Computed values

| crystal | symmetry | case | theory | remark | result |
|---|---|---|---|---|---|
| (11-20)-oriented Ti2VC surface | P6_3/mmc, hexagonal | 7.3 Å thick film | vdW-DF3-opt2 | - | work function 3.63 eV |
| Ca2MnSbO6 | C2/m | neutral Ca-on-Sb antisite, 40-atom cell, from the pure elements | r²SCAN+rVV10 | not the ground state | formation energy -1.41 eV |
| BaMgAu | P-6m2, hexagonal | Sr_Ba, 1 out of 8 | vdW-DF3-opt2 | doubtful: it includes the strain energy of another functional's geometry | substitution energy -0.04 eV |
| (100)-oriented Zr2PtSi2 surface | P4/mbm, tetragonal | 12.7 Å thick film | DFT-PBEsol | - | work function 3.64 eV |
| AlGaBi2O8 | Immm | - | SCAN0 | doubtful: it includes the strain energy of another functional's geometry | energy of mixing from GaBiO4 and AlBiO4 in the Cmmm structure 1.234 meV/atom |
| ordered In0.5Ga0.5Te | - | Pb_In in a sheet, 1 out of 9 | DFT-PBEsol | doubtful: the moment doesn't fit the electron count, so bands are partly filled on this k-mesh | net spin moment of the cell 0.500 μB; largest spin moment on one atom 0.071 μB |
| TiCo2Ni | P4/mmm, tetragonal | V_Co^{0}, supercell size: 32 atoms, reference: pure elements | BEEF-vdW | doubtful: it includes the strain energy of another functional's geometry | formation energy 1.79 eV |
| (10-10)-oriented Sc3Pt4In surface | R-3m, rhombohedral | 5.3 Å thick film | r²SCAN+SOC | doubtful: it includes the strain energy of another functional's geometry | surface energy 1.37 J/m2 |
| FrAgSnCl4F2 | C2, monoclinic | - | hybrid DFT (HSE06) | doubtful: two programs disagree under PBEsol | lattice constant b 12.39 Å |
| (110)-oriented Mg8La surface | I4/mmm, tetragonal | 13.6 Å thick film | DFT (r2SCAN) | - | density of states within about 0.2 eV of the Fermi level 0.597 states/eV per atom |
| Sr2PdZn3Ga4 | C222, orthorhombic | - | DFT-PBEsol | - | lattice constant a 6.169 Å; lattice constant b 6.190 Å; lattice constant c 10.34 Å |
| (010)-oriented RbBr2Cl surface | Cm, monoclinic | 10.2 Å thick film | DFT-PBEsol | - | surface energy 0.10 J/m2 |
| NbWMo2C2 | P2_1, monoclinic | V_Mo^{0} (site 1 of 2), 24 atoms per supercell | hybrid DFT (HSE06) | - | density of states within about 0.4 eV of the Fermi level 0.377 states/eV per atom |
| chalcopyrite CuAlS2 | I-42d, tetragonal | Ge_Al, 1 out of 8 | DFT (r2SCAN) | - | substitution energy 3.32 eV |
| Na3Ba3AsSb2 | - | (10-10) thin film, ≈7-Å-thick layer with the outermost Ba substituted by Ca, indices in the ordered crystal's lattice basis | DFT-PBEsol | - | mean distance to the nearest neighbour 3.134 Å; height between the outermost atoms 4.872 Å; distance from a replaced site to the nearest atom of the rest of the film 3.043 Å |
| (10-10)-oriented Pd4Cu3Ga2 surface | P-3m1, trigonal | 3.6 Å thick film | PET-OMat-S (machine-learned potential) | - | surface energy 1.42 J/m2 |
| LuSb2O4Cl | P4/mmm | - | WC | - | computed widest gap near the Fermi level 0.685 eV; computed gap between filled and empty levels 0.685 eV |
| Sc2Te3 | R-3 | (11-20) surface, 10.6 Å film | DFT-PBEsol | - | surface energy 0.61 J/m2 |
| Sc6MoAs2 | P-62m, hexagonal | Mn_Sc (12-fold site), 1 out of 18 | SevenNet-l3i5 (machine-learned potential) | - | substitution energy 0.52 eV |
| YAgAl | P-6m2 | (11-20) surface, 9.1 Å film | DFT (r2SCAN) | doubtful: the cells may differ in a second way, such as a distortion that only some of them made, so their differences needn't come from the stated change | surface energy 1.43 J/m2 |
| ordered ZnS0.75Te0.25 | P-4m2, tetragonal | - | AM05+U | - | computed widest gap near the Fermi level 1.330 eV; computed gap between filled and empty levels 1.330 eV |
| Zr4MoIr3 | I4/mmm | Fe substituting for Ir (site 2 of 2), 1 in 12 | PET-OMat-S (machine-learned potential) | - | substitution energy 1.27 eV |
| Li4IrO5 | I4/m, tetragonal | - | hybrid DFT (HSE06) | - | computed band gap 0.00 eV |
| MoReS4 | Pm, monoclinic | two-dimensional (2D) nanosheet, 2-layer slab | HSEsol | doubtful | ionization energy 5.21 eV |